DFT results

1. triclinic K$_2$PdS$_2$O$_8$ [P$\bar{1}$], temperature: 300 K: r2SCAN meta-GGA median phonon mean free path for heat conduction 8.6 nm, median τ of heat-carrying phonons 3.7 ps
2. orthorhombic Ce$_2$CN$_3$Cl [Cmmm], temperature: 600 K: r2SCAN meta-GGA median phonon mean free path for heat conduction 7.7 nm, median τ of heat-carrying phonons 3.2 ps
3. Cr2(CN2)3 [R-3c], at 600 K: r2SCAN meta-GGA median phonon mean free path for heat conduction 31 nm, median τ of heat-carrying phonons 7.4 ps
4. trigonal PtCs$_2$TeO$_6$ [P$\bar{3}$m1], temperature: 300 K: r2SCAN meta-GGA median phonon mean free path for heat conduction 36 nm, κ-weighted median phonon speed 7.3 km s⁻¹, median τ of heat-carrying phonons 5.4 ps
5. tetragonal Ru$_2$K$_4$OCl$_{10}$ [I4/mmm], temperature: 300 K: r2SCAN+rVV10 median phonon mean free path for heat conduction 8.2 nm, median τ of heat-carrying phonons 3.9 ps
6. KNa2YSi6O15 [Imma], at 300 K: r2SCAN meta-GGA median phonon mean free path for heat conduction 13 nm, median τ of heat-carrying phonons 4.1 ps
7. Na2ZnB6O11 [C2/c], at 300 K: r2SCAN meta-GGA median phonon mean free path for heat conduction 1.6 nm, κ-weighted median phonon speed 1.9 km s⁻¹, median τ of heat-carrying phonons 0.98 ps
8. tetragonal BaC$_4$O$_4$ [I4/mcm], temperature: 600 K: r2SCAN meta-GGA median phonon mean free path for heat conduction 14 nm, median τ of heat-carrying phonons 4.4 ps
9. Li2C2N8·2H2O [P-1], at 300 K: r2SCAN+rVV10 median phonon mean free path for heat conduction 28 nm, median τ of heat-carrying phonons 7.5 ps
10. Ga$_3$Sc$_2$Y$_3$O$_{12}$ garnet, temperature: 300 K: r2SCAN meta-GGA median phonon mean free path for heat conduction 72 nm, κ-weighted median phonon speed 3.7 km s⁻¹, median τ of heat-carrying phonons 18 ps
11. orthorhombic YO$_4$N [Pcca], temperature: 300 K: r2SCAN+rVV10 median phonon mean free path for heat conduction 6.8 nm, κ-weighted median phonon speed 2.9 km s⁻¹, median τ of heat-carrying phonons 2.6 ps
12. strontianite (SrCO3) [Pnma], at 600 K: r2SCAN meta-GGA median phonon mean free path for heat conduction 4.8 nm, median τ of heat-carrying phonons 1.7 ps
13. skutterudite IrSb$_3$, temperature: 300 K: r2SCAN meta-GGA median phonon mean free path for heat conduction 250 nm, κ-weighted median phonon speed 2.4 km s⁻¹, median τ of heat-carrying phonons 73 ps
14. cubic GaIn$_3$O$_6$ [Ia$\bar{3}$], temperature: 300 K: r2SCAN meta-GGA median phonon mean free path for heat conduction 73 nm, κ-weighted median phonon speed 3.1 km s⁻¹, median τ of heat-carrying phonons 20 ps
15. insoluble anhydrite (CaSO$_4$), temperature: 300 K: r2SCAN meta-GGA median phonon mean free path for heat conduction 14 nm, κ-weighted median phonon speed 3.2 km s⁻¹, median τ of heat-carrying phonons 4.1 ps
16. anti-bixbyite Mg$_3$P$_2$, temperature: 600 K: r2SCAN meta-GGA median phonon mean free path for heat conduction 37 nm, κ-weighted median phonon speed 3.5 km s⁻¹, median τ of heat-carrying phonons 8.7 ps
17. cubic OsSr$_2$H$_6$ [Fm$\bar{3}$m], temperature: 300 K: r2SCAN meta-GGA median phonon mean free path for heat conduction 43 nm, median τ of heat-carrying phonons 19 ps
18. quadruple perovskite DyCu3Fe4O12 [Im-3], at 300 K: r2SCAN+U median phonon mean free path for heat conduction 4.6 nm, κ-weighted median phonon speed 3.0 km s⁻¹, median τ of heat-carrying phonons 1.5 ps
19. monoclinic NiZnP$_4$O$_{12}$ [C2/c], temperature: 300 K: r2SCAN+U median phonon mean free path for heat conduction 18 nm, median τ of heat-carrying phonons 6.1 ps
20. rhombohedral MnMgLa$_2$O$_6$ [R$\bar{3}$], temperature: 300 K: r2SCAN+U median phonon mean free path for heat conduction 3.2 nm, κ-weighted median phonon speed 2.4 km s⁻¹, median τ of heat-carrying phonons 1.9 ps
21. triclinic Cu$_2$PO$_4$ [P$\bar{1}$], temperature: 300 K: r2SCAN meta-GGA median phonon mean free path for heat conduction 2.7 nm, median τ of heat-carrying phonons 1.9 ps
22. IrAs3 [Im-3], at 300 K: r2SCAN meta-GGA median phonon mean free path for heat conduction 190 nm, κ-weighted median phonon speed 3.0 km s⁻¹, median τ of heat-carrying phonons 57 ps
23. monoclinic GeSi$_2$O$_6$ [C2/c], temperature: 300 K: r2SCAN meta-GGA median phonon mean free path for heat conduction 10 nm, median τ of heat-carrying phonons 3.5 ps
24. Na2Ti3O7 [P21/m], at 300 K: r2SCAN meta-GGA median phonon mean free path for heat conduction 2.6 nm, median τ of heat-carrying phonons 0.93 ps
25. LiH2C5O4 [P-1], at 300 K: r2SCAN meta-GGA median phonon mean free path for heat conduction 12 nm, median τ of heat-carrying phonons 4.5 ps
26. monoclinic Ba$_4$MgC$_4$N$_8$F$_2$ [P2$_1$/c], temperature: 300 K: r2SCAN meta-GGA median phonon mean free path for heat conduction 21 nm, median τ of heat-carrying phonons 6.9 ps
27. monoclinic Cu$_2$PO$_5$H [P2$_1$/c], temperature: 300 K: r2SCAN meta-GGA median phonon mean free path for heat conduction 4.6 nm, median τ of heat-carrying phonons 1.8 ps
28. A-site-ordered perovskite Mn$_4$Cu$_3$CaO$_{12}$, temperature: 300 K: r2SCAN+U median phonon mean free path for heat conduction 74 nm, κ-weighted median phonon speed 4.3 km s⁻¹, median τ of heat-carrying phonons 16 ps
29. orthorhombic VCsOF$_3$ [Pbam], temperature: 300 K: r2SCAN+U median phonon mean free path for heat conduction 2.7 nm, median τ of heat-carrying phonons 1.4 ps
30. Sr3PBr3 [I4132], at 300 K: r2SCAN+rVV10 median phonon mean free path for heat conduction 22 nm, κ-weighted median phonon speed 1.5 km s⁻¹, median τ of heat-carrying phonons 17 ps
31. monoclinic BaNiS$_2$O$_8$ [C2/m], temperature: 300 K: r2SCAN+U median phonon mean free path for heat conduction 4.4 nm, median τ of heat-carrying phonons 2.0 ps
32. cubic Cs$_2$NiFeC$_6$N$_6$ [Fm$\bar{3}$m], temperature: 300 K: r2SCAN meta-GGA median phonon mean free path for heat conduction 4.1 nm, median τ of heat-carrying phonons 1.2 ps